## amorphous InGaZnO_x (In/Ga/Zn molar ratio 2/1/1), O atom (bonded to 1 In and 2 Ga at 1.89 to 2.09 Å), quenched, defect-free, sample ID 3
LAK on r²SCAN geometries results
remark: such values missed their lab check; a learned potential made the glass
C_Q (e²qQ/h) of ¹⁷O: 3.95 MHz

## bare Au(111), ordered monolayer of the thiol C2H6S (R-SH → RS* + ½ H2, R = ethyl)
r²SCAN+rVV10 on rev-vdW-DF2 geometries results
remark: not checked against measurements; without the metal adatoms that real thiolates bind; without the herringbone reconstruction; a small difference, which magnifies errors
reaction energy ΔEr per molecule inserted into the monolayer (from 3.92 to 4.58 molecules/nm², negative if downhill): -0.8 eV
reaction energy ΔEr per molecule inserted into the monolayer (from 4.58 to 5.49 molecules/nm², negative if downhill): 0.1 eV

## Rh(CH3)(CO)2* + H* → Rh(CO)2* + CH4* on Rh(211)
optB88-vdW//rev-vdW-DF2 results
remark: the same calculation in rev-vdW-DF2 missed its lab check
activation barrier from reactants adsorbed at infinite separation: 0.69 eV

## rutile TiO2 with 2 Y for Ti and 1 W for Ti in 8 formula units, lowest arrangement found, stress-free, space group Imm2, the ideal rutile cell's axes a ≤ b
PBEsol on r²SCAN+rVV10 geometries results
remark: not checked against measurements
average titanium Born charge along a: 5.24 e
average Born effective charge of Ti along the b axis: 5.24 e
mean Ti Born charge Z* parallel to the c axis: 6.13 e
average tungsten Born charge along a: 5.29 e
average Born effective charge of W along the b axis: 5.29 e
mean W Born charge Z* parallel to the c axis: 5.87 e

## amorphous InGaZnO4 (cooled at 270 K/ps), O atom (of a hydroxyl; neighbours Zn at 1.98 Å (which has 4 O), Zn at 1.99 Å (5 O), In at 2.13 Å (5 O); H at 1.030 Å; 1.03 Å from the defect) at interstitial H (charge +1; as a hydroxyl; nearest metals Zn at 2.4 Å, Zn at 2.5 Å, Zn at 2.6 Å, Ga at 2.6 Å and In at 2.6 Å)
r²SCAN with half a core hole results
remark: such values missed their lab check; a learned potential made the glass
O K-edge NEXAFS onset shift referenced to the same atom without the defect: 2.09 eV
centre-of-gravity shift of the O K-edge absorption spectrum with respect to the same atom in the defect-free cell: 2.02 eV

## the reaction (Cp)* → cyclo[CCHCHCHCH]* + H* on Ni/Si-terminated NiSi(111)
rev-vdW-DF2 results
remark: not checked against measurements
ΔE_rxn (species adsorbed separately): 0.35 eV

## oxidative attack of aqueous HO2⁻ on the Ga–As bond of the Ga(OH)2(H2O)–AsH2 cluster model of GaAs, with 3 extra water molecules treated explicitly, 1 mol L⁻¹ etchant, oxidation via a multistep mechanism
PBE0-D3(BJ)/SMD//B3LYP-D4 results
remark: this method missed its lab check; includes the metal's uptake of water; the metal may hold too few waters
relative Gibbs energy of the post-reaction complex (25 °C, separated reactants as zero): -346.4 kJ mol⁻¹

## hexagonal ZnO (P63mc) with Sr substituting for 6.25% of the Zn atoms (2.6×10²¹ cm⁻³), periodically doped with neutral impurities, r2SCAN cell parameters from before doping, excluding SOC
LAK on r²SCAN geometries results
remark: not checked against measurements
electron–dopant scattering potential (rms matrix element × cell volume) for states 0.60 Å⁻¹ apart and 1.05 eV from the band edge: 61 eV Å³